Computed values

Within DFT-PBEsol, ordered Hf₀.₅Zr₀.₅O₂ (P4̄m2) is found to have a density of 8.417 g/cm³, a mean distance to the nearest neighbour of 2.067 Å, a lattice constant a of 3.572 Å, a lattice constant c of 5.161 Å and a mean distance from the Zr site to its 4 nearest neighbours of 2.071 Å.